First-principles data

[r2SCAN+rVV10] CsLaSiS4 in P21/m: Si–S nearest-neighbor distance = 2.10 Å, La–S nearest-neighbor distance = 2.90 Å, Cs–S nearest-neighbor distance = 3.50 Å
[r2SCAN meta-GGA] CaCuPuS3 in Cmcm: Cu–S nearest-neighbor distance = 2.31 Å, Pu–S nearest-neighbor distance = 2.77 Å, Ca–S nearest-neighbor distance = 2.88 Å